Calculated properties

## PbSiCl6 in P312, +2.25% shear strain between [11-20] and [0001]
HSE06@PBE results
calculated band-gap energy: 4.5 eV